Ga2PAs [P-4m2], at the lattice parameters of In2PAs by GGA-PBE (remark: doubtful: the k-mesh, or the interpolation on it, may be too coarse) => elastic constant C44 30.54 GPa, Poisson's ratio (Hill average) -0.021, longitudinal speed of sound in a polycrystal 3.897 km/s, transverse speed of sound in a polycrystal 2.784 km/s, elastic Debye temperature 295.4 K
Sc3Ga2Al3N8 [Cm] by GGA-PBE => electron effective mass 0.72 electron masses
InAl2Sb3 [P3m1] by rVV10 => volume 25.7 Å³ per atom
CdZnTe2 [R3m] by r²SCAN => lattice constant a 4.471 Å, lattice constant c 44.14 Å, density 5.645 g/cm³, mean distance to the nearest neighbour 2.712 Å
As3SbSe3Te3 [Pm] by PBE+D3(BJ) => volume 25.8 Å³ per atom
FeTaO4 [F222] by PBE+U => largest spin moment on one atom 4.160 μB; vs observed: FeTaO4 (P42/mnm): ordered moment = 2.96 μB (for Fe, 77 K)
SnZnO2 [P4mm], at 0.5 GPa by mBJ (remark: doubtful) => hole mass (harmonic mean over directions) 1.015 m_e
2H graphite (C), biaxially strained by -0.5% in the (0001) plane by HSE => computed band gap 0.00 eV; vs observed: unstrained C (graphite, P63/mmc): band gap = 0.0 eV (0 K)